Simulation summary

Within DD-PBE0 on HSE06 geometries, Ga on Al's site next to Zn on Al's site in α-Al2O3 (space group R-3c) (charge +1, spin 1, about C1 symmetry) (remark: HSE06, which gave the structure, may spread the hole too far) is found to have a net spin on all the Al atoms of -0.04 electrons, a net spin on all the Ga atoms of 0.00 electrons, a net spin on all the O atoms of 1.90 electrons and a net spin on all the Zn atoms of 0.14 electrons.
Within DD-PBE0 on HSE06 geometries, the hafnium–lithium complex (Hf_Al–Li_Al) in wurtzite AlN (q = 0, S = 1/2, approximately C1 symmetry) is found to have a net spin on all the Al atoms of 0.00 electrons, a net spin on all the Hf atoms of 0.00 electrons, a net spin on all the Li atoms of 0.03 electrons and a net spin on all the N atoms of 0.96 electrons.